## Co2TiSi, (110) film, about 8 Å thick, with rhodium in place of the outermost cobalt
HSE06 results
spin polarisation near the Fermi level: 6.14 %

## Ru7Ba2O18 [P-1], Mn(Ru) (site 3 of 4), site fraction 1/7
r2SCAN results
remark: doubtful
spin polarisation near the Fermi level: -30.82 %
net spin moment of the cell: 7.051 μB
largest spin moment on one atom: 2.535 μB

## Al5Cr [C2/c], Pb(Al) (next to 9 Al and 3 Cr), site fraction 1/30
r2SCAN results
remark: doubtful: the run may have ended in a false, metastable or unconverged electronic or spin state
spin polarisation near the Fermi level: 4.20 %
net spin moment of the cell: 5.812 μB

## iron(II,III) oxide [Amm2], B(Fe) (site 1 of 2), site fraction 1/18
r2SCAN results
spin polarisation near the Fermi level: -3.35 %
net spin moment of the cell: 5.003 μB
largest spin moment on one atom: 3.900 μB

## Rh4Co4Cr [Cm]
r2SCAN results
remark: doubtful: the cells may be in different spin or electronic states, so their differences needn't come from the stated change
spin polarisation near the Fermi level: -15.90 %
largest spin moment on one atom: 2.211 μB
energy of mixing from CrRh8 and CrCo8 in the I4/mmm structure: 36.12 meV/atom

## Sn6AuCo [R-3], Fe(Co), site fraction 1/4
r2SCAN+rVV10 results
spin polarisation near the Fermi level: -10.30 %
net spin moment of the cell: 2.503 μB
largest spin moment on one atom: 2.615 μB

## manganese selenide [R-3m], Va(Mn)^0 (7-fold site), 24-atom simulation cell
PBEsol results
remark: not the ground state
spin polarisation near the Fermi level: -6.40 %
net spin moment of the cell: 43.62 μB
largest spin moment on one atom: 3.861 μB

## Co3FeGe [Cmcm], (0 0 1) face, slab thickness = 4.0 Å
r2SCAN results
remark: doubtful
spin polarisation near the Fermi level: -27.88 %

## Ni3Si [Pm-3m], Na substituting for Si, 1 in 8
r2SCAN results
spin polarisation near the Fermi level: -30.49 %
largest spin moment on one atom: 0.184 μB

## HfScN2 [P4/mmm], vanadium substituting for Hf, site fraction 1/8
r2SCAN results
spin polarisation near the Fermi level: 7.73 %

## cubic FeBaO3 [Pm-3m]
PBEsol results
remark: doubtful
spin polarisation near the Fermi level: -16.98 %

## GaTiF6 [R-3]
r2SCAN+rVV10 results
spin polarisation near the Fermi level: 100 %
largest spin moment on one atom: 0.788 μB

## inverse Heusler CoMn2Ge [F-43m], (1 1 0) face, slab thickness = 4.0 Å
PBEsol results
remark: doubtful: the run may have ended in a false, metastable or unconverged electronic or spin state
spin polarisation near the Fermi level: -33.72 %

## AlAgCo2 [P-6m2], Zn(Ag), site fraction 1/9
r2SCAN results
remark: doubtful
spin polarisation near the Fermi level: -38.36 %
net spin moment of the cell: 24.73 μB
largest spin moment on one atom: 1.508 μB

## Ni4Pt3Fe [Immm], (0 1 0) face, slab thickness = 5.6 Å
r2SCAN results
remark: doubtful
spin polarisation near the Fermi level: -76.38 %

## SrCo2Ga2 [I4/mmm], (100) surface, 6.2 Å film
PBEsol results
remark: doubtful
spin polarisation near the Fermi level: -55.02 %